crystal, symmetry, system, method, remark, q_min (lowest stable charge state) [e]
Al7BN8, Cm, "Co_{i} center, an ordered alloy", HSE06, a lower state may be missing; this method missed its lab check, -1
gallium aluminum phosphide Ga3AlP4, P-43m, "Fe_{Al} center, an ordered alloy", r2SCAN with HSE06 band edges, a charge may not be stable; this method missed its lab check, -2